Calculated properties

formula & space group & system & theory & mean outward displacement of first-shell atoms from the defect site [angstrom] & greatest distance moved by any host atom [angstrom] \\
\hline
Al$_3$V$_3$N$_8$ & Pm, #6 & neutral vacant nitrogen site (site 5 of 8), simulation box of 28 atoms & GGA-PBEsol & 0.010 & 0.209 \\
Pb2SnTiO6 & Pm & neutral O vacancy (next to 2 Sn), 30-atom cell & GGA-PBE & -0.192 & 0.230 \\
La$_2$SSe$_2$ & P$\bar{6}$m2, #187 & neutral vacant selenium site, simulation box of 35 atoms & GGA-PBE & 0.218 & 1.247 \\
face-centered cubic Ti & - & neutral vacancy, simulation box of 36 atoms & GGA-PBEsol & 0.019 & 0.045 \\
NaLiNb2O6 & R3 & neutral Li vacancy, 40-atom cell & GGA-PBE & 0.121 & 0.160 \\
SnGeO4 & Pnc2 & neutral O vacancy (next to 1 Ge and 2 Sn), 24-atom cell & GGA-PBE & -0.057 & 0.386 \\
L12 Ag$_3$In & - & neutral vacant silver site, simulation box of 32 atoms & GGA-PBEsol & -0.039 & 0.100 \\
hexagonal WSi$_2$ & - & neutral vacant silicon site, simulation box of 27 atoms & GGA-PBE & -0.041 & 0.191 \\
Ti$_2$Ta$_2$C$_3$ & R3m, #160 & neutral vacant carbon site (site 2 of 3), simulation box of 28 atoms & GGA-PBEsol & 0.048 & 0.067 \\
ScAlO$_3$ & R3c, #161 & neutral vacant aluminum site, simulation box of 40 atoms & GGA-PBE & 0.192 & 0.318 \\
Sc$_6$CdIn & P$\bar{6}$m2, #187 & neutral antisite cadmium on the scandium sublattice (site 2 of 2), simulation box of 24 atoms & GGA-PBEsol & -0.013 & 0.082 \\
TiO$_2$ & Pnma, #62 & neutral vacant oxygen site (3-fold site), simulation box of 24 atoms & GGA-PBE & 0.006 & 0.323 \\
TiMnO$_3$ & R3c, #161 & neutral antisite manganese on the titanium sublattice, simulation box of 40 atoms & GGA-PBEsol & 0.070 & 0.131 \\
rutile GeO2 & P42/mnm & neutral O vacancy, 24-atom cell & GGA-PBEsol & -0.052 & 0.110 \\
Al2SbBi & P-4m2 & neutral Al vacancy, 32-atom cell & DFT-LDA & -0.398 & 0.485 \\
ordered Ta$_{0.5}$Nb$_{0.5}$W$_{2.5}$Mo$_{0.5}$ & R3m, #160 & neutral antisite tungsten on the tantalum sublattice, simulation box of 32 atoms & r2SCAN meta-GGA & -0.021 & 0.022 \\